K2PbSe2O8 (R-3m) by HSE06 hybrid DFT → volume 15.7 Å³ per atom
antifluorite dimagnesium carbide, +0.75% (110) biaxial strain by PET-OMat-S (machine-learned potential) → volume 13.7 Å³ per atom
chromium cobalt gallium carbide CrCo2GaC (P4/mmm) by DFT (PBEsol) → density of states within about 0.4 eV of the Fermi level 0.778 states/eV per atom, spin polarisation near the Fermi level -25.52 %, largest spin moment on one atom 1.092 μB
rubidium lithium zinc fluoride RbLiZnF6 (P312) by vdW-DF-C09 → lowest optical phonon at the zone centre (negative if imaginary) 22.61 cm⁻¹